DFT results

Ag at the coincidence interface of Ru(0001) with Si-terminated 3C-SiC(111), substituting for Ru 1.2 Å from the interface plane, one solute atom per 0.76 nm², matched at 4:3 surface cells, rotated by 30°, SiC strained by 1.4% and 1.4% by r2SCAN (remark: not checked against measurements; an idealized interface, with no sites tried inside the SiC) → segregation energy from a substitutional site in bulk Ru (negative if bound) -1.06 eV
Zr at the [0001] Σ13 (31-40) symmetric tilt grain boundary in hcp Ru, substituting for Ru 2.2 Å from the boundary plane, one solute atom per 0.83 nm² by r2SCAN (remark: this method missed its lab check) → segregation energy from a substitutional site in bulk Ru (negative if bound) -0.83 eV
Mn dopant at the coincident-lattice interphase boundary between Ru(0001) and body-centred cubic Ta(110), one solute atom per 0.76 nm², matched at 6:5 surface cells, rotated by 19.5°, Ta strained by 0.2% and -1.8% by PBEsol (remark: not checked against measurements; an idealized interface, with no sites tried inside the Ta) → segregation energy from a substitutional site in bulk Ru (negative if bound) (most stable site) -0.07 eV